Computed values

monoclinic lithium samarium molybdate [#13] by r2SCAN => incompressibility 87 GPa
tetradymite-type Sb₂Te₂S by r2SCAN => volumetric mass density 5.65 g/cm³, energy above the lowest-energy combination of other phases 4 meV atom⁻¹, E_coh 2.70 eV atom⁻¹